First-principles data

Calculations on Sc4Mg3Al [R-3m] with r²SCAN yield a mean Sc Bader volume of 16.2 Å^3, a mean Mg Bader volume of 22.4 Å^3 and a mean Al Bader volume of 44.3 Å^3. Calculations on LaIrSiN [P4/nmm] with r²SCAN yield a mean La Bader volume of 20.3 Å^3, a mean Ir Bader volume of 21.9 Å^3, a mean Si Bader volume of 7.0 Å^3 and a mean N Bader volume of 17.1 Å^3. With r²SCAN, we obtain for Zn₂MoTi₃ [Cmmm, #65] a mean Ti Bader volume of 11.3 Å^3, a mean Mo Bader volume of 22.1 Å^3 and a mean Zn Bader volume of 18.5 Å^3. Calculations on HfRh2Ag [P4/mmm] with r²SCAN yield a mean Hf Bader volume of 12.4 Å^3, a mean Rh Bader volume of 17.4 Å^3 and a mean Ag Bader volume of 15.8 Å^3. Calculations on GdSbI₆ [C2, #5] with r2SCAN+rVV10 yield a mean Gd Bader volume of 18.2 Å^3, a mean Sb Bader volume of 22.8 Å^3 and a mean I Bader volume of 49.3 Å^3. Calculations on Sr2YSe3 [P-3m1] with r2SCAN+rVV10 yield a mean Sr Bader volume of 19.0 Å^3, a mean Y Bader volume of 16.7 Å^3 and a mean Se Bader volume of 37.0 Å^3. Calculations on Ga₅AgBa₄Se₁₂ [P4̄, #81] with r2SCAN+rVV10 yield a mean Ag Bader volume of 19.6 Å^3, a mean Ba Bader volume of 27.3 Å^3, a mean Ga Bader volume of 14.2 Å^3 and a mean Se Bader volume of 34.4 Å^3. With r²SCAN, we obtain for GaZn₅Pt₆ [Immm, #71] a mean Pt Bader volume of 18.3 Å^3, a mean Zn Bader volume of 10.2 Å^3 and a mean Ga Bader volume of 10.3 Å^3.